Computed values

pristine W(110), reaction [C5H7O2]* + Mo(NMe2)4 → NMe2* + [C5H7O2]Mo(NMe2)3* (Mo(NMe2)4 = tetrakis(dimethylamido)molybdenum) at a full inhibitor layer of acetylacetone (enol) (bound by Hacac → C5H7O2* + ½ H2; 2.7 per nm²), less one molecule per cell,, surface cell area 1.48 nm², p = 10 Pa / transition-state theory on r2SCAN+rVV10 (remark: not checked against measurements; from a constrained structure, not a true saddle; with estimated vibrations) / log10 of the pre-exponential factor for the reaction from the adsorbed state in s⁻¹ at 250 °C: 8.6 / lg(k/s⁻¹) for the reaction starting from the adsorbed state, 250 °C: -15.2
amorphous Al2O3 with 7.2 OH per nm², reaction O-[C3H9Si]* + MoO2Br2 → O-MoO2Br* + [C3H9Si]Br at a full inhibitor layer of (dimethylamino)trimethylsilane (bound by SiMe3(NMe2) + H* → SiC3H9* + C2H7N; 2.7 per nm²), less one molecule per cell,, 1.11 nm² cell, gas at 10 Pa / transition-state theory on r2SCAN+rVV10 (remark: not checked against measurements; one patch of a glass that a learned potential made; the slab has a lower form; with estimated vibrations) / log10 of the pre-exponential factor for the reaction from the adsorbed state in s⁻¹ at 400 °C: 13.2 / lg(k/s⁻¹) for the reaction starting from the adsorbed state, 400 °C: 0.9
pristine Cu(111), reaction RuO4 → RuO4* (between the inhibitors) at a full inhibitor layer of 1-hexyne (bound by BuCCH → C6H9* + ½ H2; 6.1 per nm²), surface cell area 1.48 nm², p = 10 Pa / transition-state theory on r2SCAN+rVV10 (remark: not checked against measurements; each molecule is taken to wait as the bound ion; from a constrained structure, not a true saddle; the adsorbed precursor is ionized, so this holds only at about one per cell; the inhibitors move aside, over an unknown barrier; the top may be a constrained point on the way into the layer; with estimated vibrations) / log10 of the pre-exponential factor for the reaction from the adsorbed state in s⁻¹ at 250 °C: 12.1 / lg(k/s⁻¹) for the reaction starting from the adsorbed state, 250 °C: 1.5
pristine Ru(0001), reaction [C3H8N]* + Hf(NMe2)4 → NMe2* + [C3H8N]Hf(NMe2)3* (Hf(NMe2)4 = tetrakis(dimethylamido)hafnium) at a full inhibitor layer of trimethylamine (bound by NMe3 → C3H8N* + ½ H2; 3.2 per nm²), surface cell area 1.57 nm², p = 10 Pa / transition-state theory on r2SCAN+rVV10 (remark: not checked against measurements; from a constrained structure, not a true saddle; the true top may be higher; with estimated vibrations) / log10 of the pre-exponential factor for the reaction from the adsorbed state in s⁻¹ at 250 °C: 8.6 / lg(k/s⁻¹) for the reaction starting from the adsorbed state, 250 °C: -3.8
a-HfO2 (6.7 OH/nm²), reaction MoCl5 → MoCl4* + Cl* at a full inhibitor layer of (dimethylamino)trimethylsilane (bound by SiMe3(NMe2) + H* → SiC3H9* + C2H7N; 2.5 per nm²), surface cell area 1.19 nm², p = 10 Pa / transition-state theory on r2SCAN+rVV10 (remark: not checked against measurements; one patch of a glass that a learned potential made; with estimated vibrations) / log10 of the pre-exponential factor for the reaction from the adsorbed state in s⁻¹ at 400 °C: 10.7 / lg(k/s⁻¹) for the reaction starting from the adsorbed state, 400 °C: 2.9
methyl-terminated amorphous SiO2 with residual OH (2.8 Si-CH3 and 1.4 OH per nm²), a model of SiOCH, reaction O-H* + MoCl5 → O-MoCl4* + HCl at a full inhibitor layer of butylphosphonic acid (bound by BuPO3H2 + OH* → PC4H10O3* + H2O; 0.7 per nm²), surface cell area 1.45 nm², p = 10 Pa / transition-state theory on r2SCAN+rVV10 (remark: not checked against measurements; one patch of a glass that a learned potential made; the slab may have a lower form; with estimated vibrations) / log10 of the pre-exponential factor for the reaction from the adsorbed state in s⁻¹ at 400 °C: 13.0 / lg(k/s⁻¹) for the reaction starting from the adsorbed state, 400 °C: -9.5
bare TiN(100), reaction MoCl5 → MoCl4* + Cl* at a full inhibitor layer of butylamine (bound by BuNH2 → C4H10N* + ½ H2; 5.6 per nm²), 1.78 nm² cell, gas at 10 Pa / transition-state theory on r2SCAN+rVV10 (remark: not checked against measurements; from a constrained structure, not a true saddle; the adsorbed precursor is ionized, so this holds only at about one per cell; with estimated vibrations) / log10 of the pre-exponential factor for the reaction from the adsorbed state in s⁻¹ at 400 °C: 10.8 / lg(k/s⁻¹) for the reaction starting from the adsorbed state, 400 °C: 10.1
hydroxylated monoclinic ZrO2(-111), with 4.5 bridging OH per nm², reaction [C5H13O2Si]* + HfCl4 → Cl* + [C5H13O2Si]HfCl3* at a full inhibitor layer of trimethoxy(propyl)silane (bound by Si(nPr)(OMe)3 + H* → SiC5H13O2* + CH4O; 2.3 per nm²), less one molecule per cell,, 1.33 nm² cell, gas at 10 Pa / transition-state theory on r2SCAN+rVV10 (remark: not checked against measurements; with estimated vibrations) / log10 of the pre-exponential factor for the reaction from the adsorbed state in s⁻¹ at 250 °C: 13.1 / lg(k/s⁻¹) for the reaction starting from the adsorbed state, 250 °C: -18.4
a-Ta2O5 (4.7 OH/nm²), reaction HfCp(OMe)3 → HfC8H14O3(H)* (in which the surface's O-H bond parts, with what it took from the surface in brackets; HfCp(OMe)3 = (cyclopentadienyl)trimethoxohafnium), surface cell area 1.27 nm², p = 10 Pa / transition-state theory on r2SCAN+rVV10 (remark: this method missed its lab check on sticking probabilities; from a constrained structure, not a true saddle; includes a rearrangement of the surface; one patch of a glass that a learned potential made; the slab has a lower form; with estimated vibrations) / log10 of the pre-exponential factor for the reaction from the adsorbed state in s⁻¹ at 250 °C: 14.2 / lg(k/s⁻¹) for the reaction starting from the adsorbed state, 250 °C: 12.5
a-Si3N4 surface bearing 4.3 NH2 groups and 4.3 NH groups per nm², reaction Ru(dmbd)(CO)3 → Ru(dmbd)(CO)2* + CO (Ru(dmbd)(CO)3 = tricarbonyl(2,3-dimethylbutadiene)ruthenium) at a full inhibitor layer of acetylacetone (enol) (bound by Hacac + NH2* → C5H7O2* + NH3; 3.4 per nm²), less one molecule per cell,, surface cell area 1.16 nm², p = 10 Pa / transition-state theory on r2SCAN+rVV10 (remark: not checked against measurements; a higher saddle may lie on the way; a spectator ligand has slipped on or left its metal; from a constrained structure, not a true saddle; its edge-sharing tetrahedra may be unusually reactive; one patch of a glass that a learned potential made; the constraint may raise the top; the slab has a lower form; the true top may be higher; with estimated vibrations) / log10 of the pre-exponential factor for the reaction from the adsorbed state in s⁻¹ at 250 °C: 14.2 / lg(k/s⁻¹) for the reaction starting from the adsorbed state, 250 °C: -21.5
pristine Mo(110), reaction triazole → C2H2N3* + H* (by C-H scission; triazole = 1,2,4-triazole), surface cell area 1.12 nm², p = 10 Pa / transition-state theory on r2SCAN+rVV10 (remark: this method missed its lab check on sticking probabilities; with estimated vibrations) / log10 of the pre-exponential factor for the reaction from the adsorbed state in s⁻¹ at 250 °C: 13.3 / lg(k/s⁻¹) for the reaction starting from the adsorbed state, 250 °C: 5.6
Cu2O(100) surface bearing 5.6 bridging OH groups per nm², representing the native oxide of copper, reaction O-H* + Ru(chd)(CO)3 → O-Ru(CO)3(chd·H)* (Ru(chd)(CO)3 = tricarbonyl(1,3-cyclohexadiene)ruthenium), surface cell area 1.43 nm², p = 10 Pa / transition-state theory on r2SCAN+rVV10 (remark: this method missed its lab check on sticking probabilities; a lower path may exist; with estimated vibrations) / log10 of the pre-exponential factor for the reaction from the adsorbed state in s⁻¹ at 250 °C: 12.1 / lg(k/s⁻¹) for the reaction starting from the adsorbed state, 250 °C: -1.1